Q: What does r²SCAN give for the Y-Mg-Pt compound YMg$_{2}$Pt$_{9}$ (R$\bar{3}$m)?
A: The energy of formation is -0.7 eV per atom.

Q: What does r²SCAN give for La3Rh4Si2 (C2/m)?
A: The electrons per atom (filled shells, La 5d) is 2.0, the band centre from the Fermi level (filled shells, La 5d) is -2.48 eV, the electrons per atom (filled shells, La 4f) is 0.2, the band centre from the Fermi level (filled shells, La 4f) is -1.96 eV, the electrons per atom (filled shells, Rh 4d) is 8.4 and the band centre from the Fermi level (filled shells, Rh 4d) is -2.60 eV.

Q: What does r²SCAN+rVV10 shifted to the HSE06 gap give for C$_{10}$H$_{8}$Cl$_{2}$CoN$_{2}$ (P$\bar{1}$)?
A: The refractive index at 589 nm (at 35° from a) is 1.63, the refractive index at 589 nm (at 13° from b) is 1.96 and the refractive index at 589 nm (at 31° from c) is 2.05.

Q: What does r²SCAN give for Cu$_{3}$OF$_{5}$ (P2$_{1}$)?
A: The nearest neighbours (Cu–O) is 1.85 Å and the nearest neighbours (Cu–F) is 1.92 Å.

Task: estimate the r²SCAN result for Ag$_{4}$S$_{2}$F (Cmcm).
Answer: resistivity times mean free path along worst axis 510 ×10⁻¹⁶ Ω m²

Q: What does r²SCAN shifted to the HSE06 gap give for In6PoO12 (R-3)?
A: The theoretical onset above band gap is 0.49 eV, the onset of direct absorption at 10 per μm is 3.13 eV, the direct absorption at 589 nm is 0.27 per μm and the efficiency of an ideal solar cell 0.5 μm thick by direct absorption is 13.6 %.

Q: What does r²SCAN give for PtAu2Sn8 (C2/m)?
A: The energy of formation is -0.1 eV per atom.

Q: What does r²SCAN+rVV10 give for CsCl-type NpTe?
A: The plasma frequency is 2.78 eV, the rms Fermi velocity is 4.89 ×10⁵ m/s, the resistivity times mean free path is 31.9 ×10⁻¹⁶ Ω m² and the spin polarisation of current is 48 %.